DFT results

the rubidium lithium cadmium oxide RbLiCdO2 (C2/m) was studied in PBEsol, where its ΔEf equals -1.36 eV per atom.
Within AM05, LiCu2VS3Se (Cm) is found to have a ΔEf of -0.71 eV per atom.
intermetallic Zr4AgCu (P4/mmm) was studied in MACE-MPA-0 (machine-learned potential), where its ΔEf equals -0.13 eV per atom.
Within r²SCAN, Mg2Pd3As (R-3m) is found to have a ΔEf of -0.59 eV per atom.
Within LDA, Mo3S2Te4 (P3m1) (remark: doubtful: it includes the strain energy of another functional's geometry) is found to have a ΔEf of -0.30 eV per atom.
Within SCAN, SrAl2Ge2O8 (P-3) (remark: doubtful: it includes the strain energy of another functional's geometry) is found to have a ΔEf of -2.71 eV per atom.
intermetallic Ti3Pt2Al (P4/mmm) was studied in r2SCAN+SOC, where its ΔEf equals -0.78 eV per atom.
Within r²SCAN, intermetallic Mg3Hf2ZrNi6 (Immm) is found to have a ΔEf of -0.32 eV per atom.
Within MACE-MPA-0 (machine-learned potential), intermetallic Mn4Al3In (I4/mmm) (remark: doubtful: it relaxed to a cell whose proportions differ from the given one's by over 8%) is found to have a ΔEf of -0.12 eV per atom.
Within rVV10, intermetallic Hf2NbBi (P4/mmm) is found to have a ΔEf of -0.06 eV per atom.
Ge2PtSe5S (Cm) was studied in rVV10, where its ΔEf equals -0.24 eV per atom.
Ti5NbCN5 (P3m1) was studied in PBEsol, where its ΔEf equals -1.65 eV per atom.
Sr4Ga6O12Te (I-43m) was studied in PBEsol+D3(BJ) (remark: doubtful: it includes the strain energy of another functional's geometry), where its ΔEf equals -2.25 eV per atom.
Ba2AlBiO6 (Fm-3m) was studied in HSE06, where its ΔEf equals -2.24 eV per atom.
Within PBEsol, GeSi2 (C2/m) is found to have a ΔEf of 0.01 eV per atom.
Within HSE06, the platinum nickel silicide PtNi2Si4 (R-3m) is found to have a ΔEf of -0.52 eV per atom.
Within SevenNet-l3i5+D3(BJ) (machine-learned potential), the lithium tantalum bismuth oxide Li2TaBiO6 (R3) is found to have a ΔEf of -2.01 eV per atom.
Within LDA, Hf2PtS6 (P-3m1) (remark: doubtful: it includes the strain energy of another functional's geometry) is found to have a ΔEf of -1.31 eV per atom.
the barium titanium nitride BaTiN2 (I-42d) was studied in optB88-vdW, where its ΔEf equals -1.51 eV per atom.
NbPdAl (P63/mmc) was studied in SevenNet-0 (machine-learned potential), where its ΔEf equals -0.55 eV per atom.
PdSnF6 (R-3m) was studied in r²SCAN, where its ΔEf equals -1.77 eV per atom.
Within LDA, Ti3Se5Te (P3m1) (remark: doubtful: it includes the strain energy of another functional's geometry) is found to have a ΔEf of -1.07 eV per atom.
Within SevenNet-l3i5 (machine-learned potential), In4Sb3Se (Pmm2) is found to have a ΔEf of -0.07 eV per atom.
CaAuAs (P-6m2) was studied in PBEsol, where its ΔEf equals -0.85 eV per atom.